Simulation summary

At the r2SCAN level, GePd$_6$SbSr$_2$ (space group C2/m) shows a calculated band gap of 0.00 eV.

According to r2SCAN, Ag$_4$CaGa$_2$ (space group P4$_2$/mnm) has an average Bader charge of Ca of 1.42 e, an average Bader charge of Ag of -0.34 e and an average Bader charge of Ga of -0.03 e.

According to r2SCAN+U, AgCoO$_2$ (silver cobalt oxide) (space group P6$_3$/mmc) has a 4d orbital population per Ag atom (occupied states) of 9.7, an occupied Ag 4d band centre relative to the VBM of -3.46 eV, a 3d orbital population per Co atom (occupied states) of 7.2, an occupied Co 3d band centre relative to the VBM of -2.20 eV, a 2p orbital population per O atom (occupied states) of 5.0 and an occupied O 2p band centre relative to the VBM of -3.89 eV.

According to r2SCAN, LiNbO3-type LiOsO3 (space group R3c) has an average QTAIM atomic volume of Li of 2.9 Å³, an average QTAIM atomic volume of Os of 10.6 Å³ and an average QTAIM atomic volume of O of 11.8 Å³.

According to r2SCAN+rVV10, PdTe$_4$Zr$_2$ (space group C2/m) has a heat of formation of -0.92 eV per atom.

At the r2SCAN level, Co$_2$Zn$_5$Zr$_4$ (space group P2/m) shows a second-order elastic constant C$_{44}$ of 48.6 GPa, a second-order elastic constant C$_{55}$ of 43.9 GPa, a second-order elastic constant C$_{66}$ of 28.1 GPa, a second-order elastic constant C$_{15}$ of -2.9 GPa, a second-order elastic constant C$_{25}$ of -9.9 GPa and a second-order elastic constant C$_{35}$ of 8.7 GPa.

According to r2SCAN, IrNi$_2$Pd (space group R-3m) has a heat of formation of 0.04 eV per atom.

At the r2SCAN+rVV10 shifted to the HSE06 gap level, ClCs$_4$HSe (space group I4mm) shows a direct-transition absorption onset at α = 1 × 10⁴ cm⁻¹ of 3.05 eV, a calculated absorption edge offset above E$_g$ of 0.16 eV, a direct-transition absorption onset at α = 10 × 10⁴ cm⁻¹ of 3.92 eV, a direct absorption coefficient at 589 nm of 0.00 per μm and an ideal solar conversion efficiency of a 0.5 micron thick PV cell without phonon-assisted absorption of 3.7 %.

At the r2SCAN level, Ba3Cu2Ga3 (space group C2/m) shows a width of the energy range where the principal components of Re ε differ in sign of 0.00 eV and an interband ε$_2$ averaged over 800–2500 nm of 32.

At the r2SCAN level, Pd$_2$ScTi (space group Fm-3m) shows a real relative permittivity (n² − k²) at 633 nm of -7.4 and an Im(ε) at 633 nm of 5.5.

At the r2SCAN level, O$_8$S$_2$TlTm (space group C2/m) shows a heat of formation of -2.08 eV per atom.

At the r2SCAN+U shifted to the HSE06 gap level, GeMnO$_6$Ti$_2$ (space group R3) shows a refractive index extrapolated to infinite wavelength of 2.46, an electronic contribution to the dielectric constant of 6.03, a n(589 nm) of 2.72, a double refraction at long wavelengths of 0.115, a refractive-index anisotropy at 589 nm of 0.143 and a direct-transition absorption onset at α = 1 × 10⁴ cm⁻¹ of 2.60 eV.

At the r2SCAN+U+rVV10 shifted to the HSE06 gap level, Br$_6$InK$_2$V (space group P-1) shows a real part of the refractive index at 589 nm with the electric field 46° off the b axis of 1.18, a refractive index at 589 nm for light polarized almost perpendicular to the bc plane of 1.94 and a refractive index n for 589 nm light polarised at 42° to the c axis of 2.11.

According to r2SCAN shifted to the HSE06 gap with spin–orbit coupling, PbSr$_5$Te$_6$ (space group C2/m) has a calculated absorption edge offset above E$_g$ of 0.23 eV, a direct-transition absorption onset at α = 10 × 10⁴ cm⁻¹ of 2.92 eV, a direct absorption coefficient at 589 nm of 0.00 per μm and an ideal solar conversion efficiency of a 0.5 micron thick PV cell without phonon-assisted absorption of 7.9 %.

At the r2SCAN level, Au$_3$CaPt$_2$ (space group P6/mmm) shows a DOS(E$_F$) of 0.31 per eV per atom.

According to r2SCAN, W5Rh6Pt (space group Immm) has a ρλ along the worst axis of 23.0 ×10⁻¹⁶ Ω m².

According to r2SCAN, CuNiZn$_6$ (space group I4/mmm) has a width of the energy range where the principal components of Re ε differ in sign of 0.00 eV and an interband ε$_2$ averaged over 800–2500 nm of 34.

At the r2SCAN+rVV10 level, AcCeIN$_2$ (space group P2$_1$/m) shows a calculated band gap of 1.48 eV.

According to r2SCAN, Ba2Ti6O11N2 (space group Cm) has an electron band mass of 2.40 m_e.

At the r2SCAN level, Ga$_3$Ir$_2$Sc$_3$ (space group P-62m) shows a reflectivity for light of wavelength 450 nm of 51 %, a reflectivity for light of wavelength 550 nm of 56 %, a reflectivity for light of wavelength 633 nm of 62 % and a reflectivity for light of wavelength 650 nm of 64 %.

At the r2SCAN level, 121Sb Mössbauer spectroscopy of CaCu$_3$Fe$_2$O$_{12}$Sb$_2$ (space group Pn-3) shows a Sb Mössbauer shift δ (w.r.t. InSb) of 7.93 mm/s, a quadrupole coupling eQV_zz at the Sb site of 0.57 mm/s, a principal component of the electric field gradient at the antimony site of -1.30 ×10²¹ V/m² and an asymmetry parameter η of the Sb EFG tensor of 0.00.

At the r2SCAN+U+rVV10 level, Br$_5$CoCu$_2$ (space group Cm) shows a magnetization of 0.10 T and a DOS spin polarization at E$_F$ of 100 %.

According to r2SCAN with spin–orbit coupling, Fe$_8$ScY$_3$ (space group R3m) has a magneto-crystalline anisotropy energy density K$_{MCA}$ of 0.030 MJ/m³, a magnetocrystalline anisotropy energy of 0.0045 meV per magnetic atom and a magnetization due to electron spin of 0.87 T.

According to r2SCAN, Ge$_2$La$_6$Si (space group Immm) has a calculated band gap of 0.00 eV.